Computed values

C4H4O2 [P21, no. 4], +3% biaxial strain in the (001) plane, other dimensions held by DD-RSH-CAM => calculated band gap Eg 7.74 eV
CdHg3S4 (cadmium mercury sulfide) [R3m, no. 160] by LDA => calculated band gap Eg 0.00 eV